{"compound": "SrFeRhGe2", "space_group": "I-4m2", "method": "DFT-r2SCAN", "logarithmic volume derivative of the magnetic moment": 0.42, "bulk modulus [GPa]": 76.4}
{"compound": "Ba4AlSi3", "space_group": "Pmm2", "method": "DFT-r2SCAN", "logarithmic volume derivative of the magnetic moment": -1.07, "bulk modulus [GPa]": 30.7}